Simulation summary

Within DFT (r2SCAN), URhSn in P-62m is found to have a calculated band gap Eg of 0.00 eV.
Within DFT (r2SCAN), a neutral Mg vacancy (V_{Mg}) (next to 12 Mg) in tetragonal Mg3Zr in P4/mmm (supercell size: 48 atoms) is found to have a mean outward displacement of first-shell atoms from the defect site of -0.023 Å and a largest displacement magnitude among host-lattice atoms of 0.056 Å.
Neutral interstitial N (N_{i}) in triclinic YHf2Zr3N6 in P-1 (36-atom supercell, elemental reference states) was studied in DFT (LDA) (remark: doubtful: it includes the strain energy of another functional's geometry), where its E_form equals 1.37 eV.
Within DFT-PBEsol, Mg4AlSn in P4/mmm is found to have a near-Fermi-level density of states (DOS, window half-width ≈ 0.2 eV) of 0.348 states/eV per atom, a VRH shear modulus G of 22.14 GPa, a VRH-averaged elastic modulus E of 56.54 GPa, an elastic tensor component C11 of 68.79 GPa, an elastic tensor component C12 of 24.57 GPa and an elastic tensor component C13 of 32.32 GPa.
A (100) slab of orthorhombic Ta5Pd in Cmmm (4.6 Å thick film) was studied in DFT-PBEsol, where its calculated band gap Eg equals 0.00 eV.
monoclinic ZnGa2Po2Te2 in C2 was studied in DFT (LDA) (remark: doubtful: it includes the strain energy of another functional's geometry), where its formation energy referenced to the Fmm2 phases of ZnGa2Po4 and ZnGa2Te4 equals 1.573 meV per atom.
A (110) slab of tetragonal Ta2Ru3IrAl2 in P4mm (8.7 Å thick film) was studied in DFT (r2SCAN), where its average nearest-neighbor distance equals 2.596 Å, its slab thickness between the outermost nuclei equals 6.804 Å and its separation of the closest pair of atoms equals 2.506 Å.
Within hybrid DFT (HSE06), rhombohedral CsInBr3 in R-3 is found to have a calculated largest energy gap near the Fermi level of 1.463 eV and a calculated E_LUMO − E_HOMO of 1.463 eV.
A (010) slab of orthorhombic RuNi5 in Pmmn (3.7 Å thick film) was studied in hybrid DFT (HSE06) (remark: doubtful: it includes the strain energy of another functional's geometry), where its surface energy σ equals 1.83 J m-2.
Within PBEsol+SOC, Ti3RhCo4Ir4 in P2/m is found to have a near-Fermi-level density of states (DOS, window half-width ≈ 0.4 eV) of 1.114 states/eV per atom, a maximum local spin moment of 0.606 μ_B and a largest single-atom μ_orb (magnitude) of 0.041 μ_B.
Within r²SCAN+rVV10, a neutral Se vacancy (V_{Se}) (next to 2 Sn and 1 Ti) in a sheet of TiSnS3Se (supercell size: 36 atoms) (remark: doubtful) is found to have an ionization potential (IP) of 5.75 eV.
Within DFT (r2SCAN), substitutional Bi on the Se site (Bi_{Se}) (site 1 of 6) in triclinic MgCd2Se3 in P1 (sublattice concentration 1/12) (remark: doubtful: the moment doesn't fit the electron count, so bands are partly filled on this k-mesh) is found to have a net spin magnetization integrated over the cell of 0.778 μ_B and a maximum local spin moment of 0.258 μ_B.
Within rSCAN, cubic W3Sn in Pm-3n is found to have a near-Fermi-level density of states (DOS, window half-width ≈ 0.4 eV) of 0.503 states/eV per atom.
Within MACE-MPA-0 (machine-learned potential), a (110) slab of tetragonal Ag7Cu3 in P4/mmm (8.1 Å thick film) is found to have a surface energy σ of 0.89 J m-2.
Within rev-vdW-DF2, a (010) slab of orthorhombic TaRhP in Pnma (7.5 Å thick film) (remark: doubtful: it includes the strain energy of another functional's geometry) is found to have a surface energy σ of 2.43 J m-2.
orthorhombic AgInS2 in Pmn2_1 was studied in DFT-PBEsol, where its heat of formation equals -0.37 eV atom⁻¹.